Computed values

* cryolite-type sodium hexafluoroscandate, Sc-site Ti (Ti_Sc), 1 in every 4 substituted: EV93 net spin magnetisation per cell 1 Bohr magnetons, largest local magnetic moment (spin contribution) 0.904 Bohr magnetons
* V2PtSi2 (P4/mbm, tetragonal), (100)-oriented surface, film 12.4 angstroms in thickness: hybrid DFT (HSE06) (remark: doubtful: it includes the strain energy of another functional's geometry) E_surf 1.36 J m⁻²
* InSb2Se, neutral Se-on-In antisite defect (Se_In) in a sheet, 36 atoms/cell: DFT (PBEsol) out-of-plane distance between the outermost atoms 5.441 Å, mean radial displacement of the defect's first coordination shell (positive outward) 0.246 Å, largest displacement magnitude among host-lattice atoms 0.248 Å
* Nb4Mo3Ru7 (P2/m, monoclinic), Mo-site W (W_Mo) (8-fold site), 1 in every 6 substituted: hybrid DFT (HSE06) D(E) averaged from about 0.4 eV below to about 0.4 eV above E_F 0.394 states/eV per atom
* BaCo2N2 (I4/mcm, tetragonal), (101)-oriented surface, film 5.0 angstroms in thickness: PET-OMat-S (machine-learned potential) E_surf 0.80 J m⁻²
* alpha-magnesium silver antimonide, Ag-site Cd (Cd_Ag) (9-fold site), 1 in every 8 substituted: r²SCAN-L (remark: doubtful: it includes the strain energy of another functional's geometry) substitution energy E_sub 0.62 eV
* NaO2 (sodium superoxide) (Pa-3, cubic), (110)-oriented surface, film 7.7 angstroms in thickness: DFT (r2SCAN) calculated E_gap 1.01 eV
* Y3PtZn2 (P-3m1, trigonal), (10-10)-oriented surface, film 8.5 angstroms in thickness: hybrid DFT (HSE06) D(E) averaged from about 0.2 eV below to about 0.2 eV above E_F 0.589 states/eV per atom
* MgZrRh (P4/nmm), Pb substituting for Mg, 1 in 18: DFT (r2SCAN) lattice parameter a 3.267 Å, c-axis lattice parameter 10.27 Å, average bond length at the dopant site (14 nearest neighbors) 3.109 Å, per-atom volume change ΔV/V_0 0.414 %
* Ca5Mg4Y (P4/mmm), (101) surface, 11.4 Å film: HSE12s D(E) averaged from about 0.2 eV below to about 0.2 eV above E_F 0.933 states/eV per atom
* HfSn4SSe9, Cl substituting for Se (site 2 of 9) in a sheet, 1 in 18: r²SCAN+rVV10 substitution energy E_sub -1.22 eV
* ordered Sc0.4Al0.6N (Imm2, orthorhombic), N-site S (S_N) (next to 4 Al), 1 in every 25 substituted: MACE-MPA-0 (machine-learned potential) substitution energy E_sub 0.84 eV
* PdCr2Te4 (I4_1/amd, tetragonal), neutral Cr monovacancy (V_Cr), 28-site supercell, all Δμ = 0 relative to the elemental phases: hybrid DFT (HSE06) (remark: doubtful: it includes the strain energy of another functional's geometry) formation enthalpy 2.67 eV
* WAlO4 (C2/m, monoclinic), Al-site Sb (Sb_Al), 1 in every 8 substituted: hybrid DFT (HSE06) calculated largest gap near E_F 0.977 eV, calculated HOMO-LUMO gap 0.818 eV
* Co2PtTe6 (P-31m): PBEsol+DMFT long-time d-shell moment in the paramagnet (maximum over sites) 0.082 Bohr magnetons, max. d-shell μ_inst 1.323 Bohr magnetons, quasiparticle mass renormalization 1.097
* EuGa2Al2 (I4/mmm, tetragonal), neutral Al monovacancy (V_Al), 25 atoms/cell: DFT (PBEsol) D(E) averaged from about 0.4 eV below to about 0.4 eV above E_F 1.165 states/eV per atom, near-E_F spin polarization 74.47 %, net spin magnetisation per cell 34.53 Bohr magnetons, largest local magnetic moment (spin contribution) 6.796 Bohr magnetons
* Rb2SiH5F (I4mm, tetragonal): DFT (PBEsol) minimum optical phonon frequency ω_min at the Γ point (imaginary modes negative) 77.97 cm^-1, mean high-frequency relative permittivity 2.784, mean long-wavelength refractive index 1.669, extraordinary minus ordinary refractive index -0.037
* In3GaN2As2 (Cm), (010) surface, 3.8 Å film: DFT (r2SCAN) E_surf 0.49 J m⁻²
* NbMo2ReS8 (Pmm2, orthorhombic), neutral Mo self-interstitial (Mo_i), 24-site supercell, all Δμ = 0 relative to the elemental phases: optB88-vdW (remark: doubtful: it includes the strain energy of another functional's geometry) formation enthalpy 0.61 eV
* Ti2InS (R3m, rhombohedral): DFT (PBEsol) Debye temperature (elastic) 425.6 K
* NaCl-type neodymium phosphide, Nd-site La (La_Nd), 1 in every 16 substituted: DFT (PBEsol) lattice parameter a 5.781 Å, average bond length at the dopant site (6 nearest neighbors) 2.934 Å, per-atom volume change ΔV/V_0 0.294 %
* Ga2SiO5 (Cmcm, orthorhombic): BEEF-vdW (remark: doubtful: it includes the strain energy of another functional's geometry) formation enthalpy -2.07 eV/atom
* SiSbTe3 (R-3, rhombohedral), 2D sheet, number of layers: 2: r²SCAN+rVV10 VBM depth below vacuum 4.94 eV
* MnBiO4 (I4_1/amd, tetragonal), (110)-oriented surface, film 7.7 angstroms in thickness: HISS workfunction 7.30 eV
* BaAg2SnS3Se (P1, triclinic), Ag-site Mn (Mn_Ag) (site 2 of 2), 1 in every 8 substituted: hybrid DFT (HSE06) calculated largest gap near E_F 0.499 eV, calculated HOMO-LUMO gap 0.377 eV, net spin magnetisation per cell 4.002 Bohr magnetons, largest local magnetic moment (spin contribution) 4.404 Bohr magnetons
* Ni2Cu2Al3 (R3m, rhombohedral): r²SCAN+rVV10 D(E) averaged from about 0.2 eV below to about 0.2 eV above E_F 0.503 states/eV per atom
* La2PdAl6, (10-10)-oriented film, thickness ≈ 10 Å, indices referred to the ordered cell: MS0 D(E) averaged from about 0.2 eV below to about 0.2 eV above E_F 0.427 states/eV per atom
* Sr2ZnNAs (P21/m), (010) surface, 8.0 Å film: MS-PBEl E_vac − E_CBM 2.35 eV
* Mg2Y3In (P-3m1, trigonal): rev-vdW-DF2 calculated E_gap 0.00 eV
* Ni2Si (dinickel silicide) (Fm-3m, cubic), (111)-oriented surface, film 15.2 angstroms in thickness: DFT (r2SCAN) D(E) averaged from about 0.2 eV below to about 0.2 eV above E_F 0.594 states/eV per atom
* TaMn2Ga (P4/mmm, tetragonal), Ga-site Li (Li_Ga), 1 in every 8 substituted: DFT (PBEsol) D(E) averaged from about 0.4 eV below to about 0.4 eV above E_F 0.676 states/eV per atom, near-E_F spin polarization -57.27 %, net spin magnetisation per cell 18.33 Bohr magnetons, largest local magnetic moment (spin contribution) 1.431 Bohr magnetons
* Ba2CuZn (R3m, rhombohedral), (11-20)-oriented surface, film 8.9 angstroms in thickness: vdW-DF workfunction 1.24 eV